Simulation summary

Task: estimate the rev-vdW-DF2 result for the sublimation Hf2(C8H14NO2)2(OiPr)6(s) → Hf2(C8H14NO2)2(OiPr)6(g) (C8H14NO2 has SMILES COCCN=C(C)C=C(C)[O-]) (hypothetical molecular solid isotypic with the zirconium analogue, P-1, Z(primitive) = 1) (remark: this method missed its lab check on differences between like compounds).
Answer: change in zero-point energy on sublimation -5.2 kJ/mol

Task: estimate the rev-vdW-DF2 result for solid Fe(C5H4Br)2 (C5H4Br has SMILES Brc1ccc[cH-]1) (crystalline molecular solid of P21 symmetry, 2 formula units per primitive unit cell) (remark: this method missed its lab check on differences between like compounds).
Answer: change in zero-point energy on sublimation -1.6 kJ/mol

Q: What does rev-vdW-DF2 give for the sublimation 1/2 Au2(C10H17N2)2(s) → AuC10H17N2(g) (C10H17N2 has SMILES CC1(C)CC2CC(C)(C)[N-]C2=N1) (molecular solid, Pbca (No. 61), 4 formula units per unit cell) (remark: this method missed its lab check on differences between like compounds)?
A: The change in zero-point energy on sublimation is -6.1 kJ/mol.